First-principles data

diffusion Monte Carlo on cohesion (with LDA's fixed nodes, against r2SCAN) run on BaBe5P4 (space group P-1, no. 2) finished: change in cohesive energy on going from DFT to diffusion QMC = -0.29 eV atom⁻¹
diffusion Monte Carlo on cohesion (with LDA's fixed nodes, against r2SCAN+rVV10) run on As2MgO6 (space group P-31m, no. 162) finished: change in cohesive energy on going from DFT to diffusion QMC = -0.04 eV atom⁻¹